At the r²SCAN+rVV10 level, Cr-doped wurtzite AlN with Cr on 41.7% of cation sites (stress-free, one quasi-random Al28Cr20N48 cell) (remark: an electronic state is unsure) shows a density of 3.983 g cm⁻³. According to r²SCAN+rVV10, tetragonal (P42/nmc) HfO2 with Si on 12.5% of the cation sites, the dopants occupying adjacent cation planes in turn, normal to the c axis of the polar phase (stress-free, Hf28Si4O64 cell) (remark: the tetragonal cell is distorted, and is tetragonal only on average) has a density of 9.791 g cm⁻³ and an effective frequency of the polar lattice vibrations of 263 cm⁻¹.